DFT results

When SnPb2P2Se6 in P3 is calculated with DFT (r2SCAN), the density is 5.652 g/cm³, the mean distance to the nearest neighbour is 2.482 Å, the lattice constant a is 7.368 Å, the lattice constant c is 6.680 Å, the mean distance from Sn to its 6 nearest neighbours is 3.107 Å and the mean distance from Pb to its 6 nearest neighbours is 3.100 Å. When VZnHgGa in Pmmm is calculated with DFT (r2SCAN), the density is 10.27 g/cm³, the mean distance to the nearest neighbour is 2.751 Å, the mean distance from Zn to its 12 nearest neighbours is 2.809 Å and the mean distance from Hg to its 12 nearest neighbours is 2.809 Å. When Zr8AlIn3 in Imm2 is calculated with DFT (r2SCAN), the density is 6.949 g/cm³, the mean distance to the nearest neighbour is 2.913 Å, the lattice constant a is 5.023 Å, the lattice constant b is 12.05 Å, the lattice constant c is 8.698 Å and the mean distance from In to its 11 nearest neighbours is 3.134 Å. We ran DFT (PBEsol) on Li2YLuS4 in I-4m2 and found that its density is 4.362 g/cm³, its mean distance to the nearest neighbour is 2.656 Å, its lattice constant a is 5.330 Å, its lattice constant c is 10.88 Å, its mean distance from Lu to its 6 nearest neighbours is 2.657 Å and its mean distance from Y to its 6 nearest neighbours is 2.677 Å. When K4LiAg3Se4 in I-42m is calculated with DFT (PBEsol), the density is 4.469 g/cm³, the mean distance to the nearest neighbour is 2.897 Å, the lattice constant a is 6.282 Å, the lattice constant c is 15.12 Å, the mean distance from Ag to its 4 nearest neighbours is 2.744 Å and the mean distance from Li to its 4 nearest neighbours is 2.679 Å. When Zr2CrTi2Mn in Cmcm is calculated with DFT (PBEsol), the density is 6.611 g/cm³, the mean distance to the nearest neighbour is 2.574 Å, the lattice constant a is 5.544 Å, the lattice constant b is 8.333 Å, the lattice constant c is 8.375 Å and the mean distance from Mn to its 12 nearest neighbours is 2.805 Å. We ran DFT (PBEsol) on Yb3GdCu8 in P-4m2 and found that its density is 10.44 g/cm³, its mean distance to the nearest neighbour is 2.684 Å, its lattice constant a is 5.125 Å, its lattice constant c is 7.174 Å, its mean distance from Yb to its 16 nearest neighbours is 3.027 Å and its mean distance from Gd to its 16 nearest neighbours is 3.032 Å. We ran DFT (r2SCAN) on La3ScCo4Ge2Si2 in I4mm and found that its density is 6.365 g/cm³, its mean distance to the nearest neighbour is 2.524 Å, its lattice constant a is 5.542 Å, its lattice constant c is 15.27 Å, its mean distance from La to its 8 nearest neighbours is 3.086 Å and its mean distance from Sc to its 8 nearest neighbours is 2.761 Å.